Q: What does PW91 give for neutral Na on the Lu site in cubic sodium calcium lutetium selenide Na₃CaLuSe₄ in P4̄3m, cubic (36-site supercell)?
A: The calculated widest DOS gap near the Fermi level E_F is 2.486 eV and the calculated energy gap between occupied and unoccupied states is 0.000 eV.

Task: estimate the DFT-PBE result for Cu replacing Zn (site 1 of 2) in trigonal magnesium cadmium zinc oxide MgCdZnO₃ in P3m1, trigonal (doped with 25% copper) (remark: doubtful).
Answer: net μ_spin per cell 1.062 Bohr magnetons and highest spin magnetic moment among all atomic sites 0.654 Bohr magnetons

Task: estimate the DFT-PBEsol result for tetragonal ordered MgTe₀.₂₅S₀.₂₅Se₀.₅ in I4̄2m, tetragonal.
Answer: conduction-band effective mass 0.20 mₑ

Q: What does PET-OMat-S (machine-learned potential) give for tetragonal titanium cobalt nickel silicide TiCoNiSi₆ in I4mm, tetragonal?
A: The VRH shear modulus G is 69.87 GPa, the Young's modulus (Voigt–Reuss–Hill average) is 179.4 GPa, the C11 is 208.9 GPa, the C12 is 78.34 GPa, the C13 is 115.6 GPa and the C33 is 214.0 GPa.

Task: estimate the DFT-PBEsol result for BaSrZrTiO6 in Pmm2.
Answer: B_0 147 GPa

Task: estimate the PET-OMat-S+D3(BJ) (machine-learned potential) result for the (112̄0) facet of trigonal MgSiN₂ in P3m1, trigonal (t_film = 6.2 Å).
Answer: surface energy per unit area 1.4 J/m²

Task: estimate the DFT-PBEsol result for LiBiSeTe in Pmn21.
Answer: conduction-band effective mass 0.29 mₑ

Task: estimate the PET-OMat-S (machine-learned potential) result for PdSbTe in P213.
Answer: formation energy per atom -0.4 eV atom⁻¹

Task: estimate the HSE06@PBE result for the (100) facet of monoclinic ZrNa₄CO₆ in C2, monoclinic (t_film = 9.3 Å).
Answer: calculated electronic band gap 4.4 eV

Q: What does DFT (LDA) give for the (010) facet of monoclinic ZrO₂ (t_film = 7.9 Å) (remark: doubtful: it includes the strain energy of another functional's geometry)?
A: The surface energy per unit area is 2.7 J/m².
Experimentally, ZrO2 (monoclinic, P21/c) has a mean surface energy of 2.9 J/m² (surface enthalpy, hydrated surface, averaged over facets, calorimetry on nanoparticles).

Task: estimate the DFT-PBE result for a 2D slab of P (+0.8% in-plane biaxial strain).
Answer: ionization potential (IP) 5.1 eV

Task: estimate the DFT-PBE result for Sc3Al2N5 in Immm (remark: doubtful: it includes the strain energy of another functional's geometry).
Answer: formation energy per atom -1.6 eV atom⁻¹

Task: estimate the AM05 result for cubic ordered Rb₀.₂₅Na₀.₇₅F in Pm3̄m, cubic.
Answer: elastic Debye temperature θ_D 364.6 K

Q: What does optB88-vdW give for a sheet of Ga2SeS in R3m (3 layers) (remark: doubtful)?
A: The ionization potential (IP) is 6.1 eV.

Q: What does r2SCAN+SOC give for a neutral W vacancy in delta-WN in P6̄m2, hexagonal (36-atom simulation cell, W-rich chemical potentials) (remark: doubtful: it includes the strain energy of another functional's geometry)?
A: The defect formation energy is -3.2 eV.

Task: estimate the DFT-PBE result for Zn replacing Ga in cubic GaAs (site fraction 1/16).
Answer: lattice constant a 5.761 Å, doped-site bond distance d_avg, averaged over the 4 nearest neighbours 2.465 Å and relative change in mean atomic volume -0.351 %